Calculated properties

## alpha-Al<sub>2</sub>O<sub>3</sub>, Si<sub>Al</sub>-V<sub>Al</sub> associate, charge -1, spin 1/2, about C1 symmetry, nucleus: Al with 6 O at 1.91 to 1.93 Å, part of the defect, 3.75 Å from the atom with the most spin
DD-PBE0 on HSE06 geometries results
remark: the isotropic part lacks core polarization
isotropic ²⁷Al hyperfine coupling a: -0.32 MHz
axial ²⁷Al hyperfine coupling b (A∥ = a + 2b): 0.37 MHz

## AlN, N<sub>Al</sub>, charge -1, spin 1/2, about Cs symmetry, nucleus: Al with 4 N at 1.85 to 1.92 Å, 2.98 Å from the atom with the most spin, mean of 2 alike
DD-PBE0 on HSE06 geometries results
remark: the isotropic part lacks core polarization
isotropic ²⁷Al hyperfine coupling a: -4.18 MHz
axial ²⁷Al hyperfine coupling b (A∥ = a + 2b): 0.67 MHz